Simulation summary

compound; space group; functional; remark; formation energy [eV atom⁻¹]
In2SrSe4; No. 97; r2SCAN+D3(BJ); -; -1.18
AuKSe2O8; No. 2; DFT (r2SCAN); doubtful: the cell's symmetry or starting geometry may have kept it from a lower structure; -0.76
Mn2Ni3Y; No. 191; DFT (PBEsol); -; -0.15
TiSc2N3; No. 71; MACE-MPA-0 (machine-learned potential); -; -1.90